Calculated properties

| Crystal | Symmetry | System | Theory | Remark | Result |
|---|---|---|---|---|---|
| monolayer 1T-HfSe2 | - | - | r2SCAN+rVV10 | a thin slab's edges, which may be those of its other face | valence band maximum relative to the vacuum level -5.90 eV; conduction band minimum relative to the vacuum level -4.94 eV |
| O interstitial near the interfaces of HfO2 on SiO2 on Si(110) | - | 1.1 Å into the amorphous SiO2 from interface 1, the upper (110) face of Si against SiO2, bonded to 2 Si at charge 0, bonded to 2 Si at charge -2 | HSE06 hybrid DFT | one site in one model; its rebonding leaves an atom further out short of a bond | net spin moment (charge state -2) 0.00 μB; length of the O atom's shortest bond, to Si (charge state -2) 1.663 Å; intrinsic atomic orbital (IAO) charge of the O atom (charge state -2) -0.95 e |
| wurtzite ZnS with 4.17% Cd on the cation sublattice | - | stress-free, one quasi-random Zn46Cd2S48 cell, single domain | r2SCAN+rVV10 | - | clamped-ion piezoelectric constant e33 -0.72 C/m²; internal-strain part of the piezoelectric constant e33 0.95 C/m²; clamped-ion elastic constant C33 184 GPa |
| the reaction Rh(cod)(Cp)* → Rh(Cp)* + cod* on Rh(211) precovered with 7.9 O per nm² | - | 1.78 nm² cell, cod: 1,5-cyclooctadiene | harmonic transition-state theory on optB88-vdW//rev-vdW-DF2 | the same calculation in rev-vdW-DF2 missed its lab check on clean surfaces' barriers; DFT didn't follow the whole path; may be too fast, as any rise to the separated fragments isn't counted | log10 of the reaction probability per collision from the gas (300 °C, if the layer doesn't block it) -1.0 |
| aqueous conversion of [Co(C5H7NO4)(H2O)3] (octahedral, quartet, ligand bound by 1 amine N and 2 carboxyl O) to [Co(C5H7NO4)(H2O)5] (octahedral, quartet, ligand bound by 1 carboxyl O) | - | balanced by liquid water; ligand, in any protonation state: L-glutamate | PBE0-D3(BJ)/SMD//B3LYP-D4 with no outer waters | not checked against measurements | standard Gibbs energy change at 25 °C 37.1 kJ/mol |
| cation-codoped polar orthorhombic ZrO2 containing Al (6.25% of cation sites) and W (3.12% of cation sites) | - | stress-free, one quasi-random Zr29Al2WO64 cell, uniform polarization reversal through the tetragonal structure | r2SCAN+rVV10 | this method missed its lab check; the tetragonal structure is distorted; real films switch at far lower fields | intrinsic coercive field from the path's steepest slope (forward) 9.0 MV/cm; intrinsic coercive field from the path's steepest slope (backward) 6.1 MV/cm |
| β-silicon nitride | P63/m, #176 | Al_{Si}-Si_{N} complex, charge +1, spin 1/2, on the N site with 3 Si at a mean 1.73 Å, about C1 symmetry, nucleus: Si with 4 N at 1.71 to 1.76 Å, 4.13 Å from the atom with the most spin | PBEsol on HSE06 geometries | this charge is never the stable one | net spin on the atom (in its Voronoi cell) 0.009 electrons |
| N_ad on NbSi2(10-12) (Si termination) | - | the most weakly bound atom of an adsorbed layer of 9.8 N atoms/nm² (10 per cell), with the others left on the surface, most stable site | rev-vdW-DF2 | the layer reconstructs the surface, and other reconstructions may be lower | vibrational frequency of N in the fixed host (lowest of three modes) 354 cm⁻¹; vibrational frequency of N in the fixed host (middle of three modes) 444 cm⁻¹; vibrational frequency of N in the fixed host (highest of three modes) 842 cm⁻¹ |
| hydroxylated m-HfO2(-111) with 2.3 terminal OH, 2.3 bridging OH and 2.3 H2O per nm² | - | C atom (in C12H33HfN4; bonded to 3 H and C; one of 4 alike) of reacted Hf(NEtMe)4 (turned into C12H33HfN4 (with H from the slab, on Hf and O)), coverage 0.76 per nm² | HSE06 ΔSCF on r2SCAN+rVV10 geometries | its lab check passed, but had no case like this; other products may be lower | core-level C 1s binding energy (from the vacuum level of the adsorbate-free surface, calibrated to one measured line) 289.76 eV |
| wurtzite GaN | P63mc | Li on Ga's site next to interstitial Li, charge 0, spin 1/2, about Cs symmetry, nucleus: Ga with 4 N at 1.91 to 1.97 Å and 1 Li at 2.62 Å, 1.97 Å from the atom with the most spin, mean of 2 alike | HSE06 hybrid DFT | - | quadrupole coupling eQVzz/h of ⁶⁹Ga 21.4 MHz; field-gradient asymmetry η 0.40; net spin on the atom (in its Voronoi cell) -0.005 electrons; net s spin on the atom (in its PAW sphere) -0.005 electrons; net p spin on the atom (in its PAW sphere) -0.008 electrons; net d spin on the atom (in its PAW sphere) 0.009 electrons |
| sphalerite zinc selenide | - | point defect H_{i}, charge -1, C2v symmetry, local vibrational mode: the highest of 3, an asymmetric Zn-H-Zn stretch | PBEsol at r2SCAN's lattice | the structure may be metastable in r2SCAN | harmonic wavenumber (64-site cell, one k-point) 1291 cm-1 |
| (100) boundary between ferroelectric domains with polarizations 180° apart in tetragonal Pb0.667Ca0.333TiO3 | - | one random arrangement of 180 sites | HSE06 on r2SCAN+rVV10 geometries | not checked against measurements; the walls aren't all flat | wall energy 207 mJ/m² |
| a-InGaZnO (In:Ga:Zn = 3:1:1) | - | O atom (bonded to 4 In; 3.08 Å from the defect) at interstitial H (charge +1; as a hydroxyl; nearest metals In at 2.6 Å, Ga at 2.7 Å, In at 2.7 Å, In at 2.8 Å and In at 2.8 Å) | r2SCAN meta-GGA | such values missed their lab check; a learned potential made the glass; the sign means little, as η is near 1 | quadrupole coupling C_Q of ¹⁷O 1.30 MHz; field-gradient asymmetry η 0.91 |
| Zn-Zr co-doped h-BN-like GaN (8.33% Zn, 8.33% Zr of cation sites), constrained to be planar | - | clamped to the wurtzite phase's (0001) plane at 0% biaxial strain, one quasi-random Ga40Zn4Zr4N48 cell | r2SCAN+rVV10 | - | effective coordination number of N 3.1; mean bond length of N 1.875 Å |
| a-InGaO (In:Ga = 1:5) | - | O atom (bonded to 2 Ga; to 1 In and 2 Ga without the defect; 2.03 Å from the defect) at an O vacancy (charge +2; the missing O was bonded to 1 In and 2 Ga; nearest metals Ga at 2.1 Å, Ga at 2.3 Å, In at 2.4 Å, Ga at 3.1 Å and Ga at 3.2 Å) | r2SCAN meta-GGA | not checked against measurements; a learned potential made the glass; includes a lasting rearrangement of the glass; without the cell's charged background, about 0.2 eV higher per unit of positive charge; with the core hole its sign may differ | initial-state O 1s binding-energy shift (relative to its element's mean in the defect-free film) -1.01 eV; initial-state O 1s binding-energy shift (relative to the same atom without the defect) -0.63 eV |
| bare m-WO3(001) surface | - | ordered monolayer of the phosphonic acid C6H2F5O3P (R-PO(OH)2 → RPO3H* + H*, R = pentafluorophenyl, H* on a surface anion), 3.69 molecules per nm², 2 per cell | BEEF-vdW on rev-vdW-DF2 geometries | not checked against measurements; protons moved, so the layer isn't quite the equation's product | reaction energy per molecule (from the uncoated surface and the gas, negative if favourable) -1.54 eV |
| reaction ScCp2* → Sc(cyclo[CCHCHCHCH])(Cp)* + H* on Sc/Si-terminated ScSi(010) (axes c < a < b) | - | - | r2SCAN+rVV10//rev-vdW-DF2 | the same calculation in rev-vdW-DF2 missed its lab check | activation barrier from the adsorbed reactant 0.74 eV |
| amorphous InGaZnO4 (a-InGaZnO4) | - | O atom (bonded to 1 In, 1 Ga and 2 Zn; 2.96 Å from the defect) at an O vacancy (charge +2; the missing O was bonded to 1 In, 1 Ga and 2 Zn; nearest metals Zn at 1.9 Å, Ga at 2.0 Å, Zn at 2.4 Å, In at 2.5 Å and Ga at 3.2 Å) | r2SCAN meta-GGA | such values missed their lab check; a learned potential made the glass | quadrupole coupling C_Q of ¹⁷O 2.68 MHz; field-gradient asymmetry η 0.77 |
| monoclinic zirconia | P21/c, #14 | point defect Mo_{Zr}, charge +1, spin 1/2, about C1 symmetry, nucleus: O with 1 Mo at 1.93 Å and 2 Zr at 2.15 to 2.24 Å, 1.93 Å from the atom with the most spin | DD-PBE0 on HSE06 geometries | - | isotropic ¹⁷O hyperfine coupling a 0.38 MHz; axial ¹⁷O hyperfine coupling b (A∥ = a + 2b) -6.53 MHz; quadrupole coupling eQVzz/h of ¹⁷O -3.05 MHz; net spin on the atom (in its Voronoi cell) 0.031 electrons |
| surface-bound CH2OH on aluminum-terminated Ni2Al3(10-11) | - | - | rev-vdW-DF2 | - | net Bader charge on the adsorbate -0.87 e; work function change on adsorption (one adsorbate per 1.21 nm²) -0.44 eV; highest harmonic wavenumber of the adsorbate 3603 cm-1 |
| HZO (HfZrO4) | Pc, #7 | Al_{Hf}-Ti_{Hf} complex, polar orthorhombic phase, Hf and Zr in alternate (001) planes, charge -2, spin 1/2, about C1 symmetry, nucleus: O with 1 Ti at 1.98 Å and 2 Zr at 2.04 to 2.16 Å, 1.98 Å from the atom with the most spin | HSE06 hybrid DFT | - | principal ¹⁷O hyperfine value (smallest in size) 2.41 MHz; principal ¹⁷O hyperfine value (middle in size) 4.43 MHz; principal ¹⁷O hyperfine value (largest in size) 4.46 MHz; core-polarization part of the isotropic ¹⁷O hyperfine coupling -1.43 MHz |
| F dopant on the O sublattice at the (100)-plane 180° domain wall in tetragonal BaTiO3 | - | with a and b clamped to SrTiO3, charge +1, defect at (0.5, 0.5, 0) of the non-polar parent's cell, one defect per 65 Å² of wall | LDA on r2SCAN+rVV10 geometries | not checked against measurements; the defect partly reverses its neighbours; uncorrected for its images' field, which can attract the wall | binding energy to the wall (positive if they attract) 0.034 eV; size of its energy difference between the two domains 0.000 eV |
| Ru substitution at W paired with a neighbouring H adatom, free-standing 2D 2H-WS2 | - | - | HSE06 hybrid DFT | such sites, shapes and spins missed their lab check | net spin moment (charge +1) 0.0 μB; distance from the Ru atom to its nearest neighbour, S (charge +1) 2.31 Å; Bader charge of the Ru atom (charge +1) 0.46 e; distance from the H atom to its nearest neighbour, S (charge +1) 1.36 Å; height of the H atom above the sheet's outer atomic plane (charge +1) 1.10 Å; Bader charge of the H atom (charge +1) 0.01 e |
| ruthenium monosilicide (RuSi) | Pm-3m, #221 | suspended (110)-oriented film, 2.27 nm in thickness,, 11 atomic layers, 300 K, current along [1-10] | PBEsol on rescaled r2SCAN geometries | not checked against measurements | ballistic conductance per width 13.3 G₀/nm; ballistic conductance per cross-sectional area 0.454 ×10¹⁵ S/m²; ratio to the bulk's ballistic conductance per area 1.01; ratio to the bulk's conductivity (at the same constant relaxation time) 0.788 |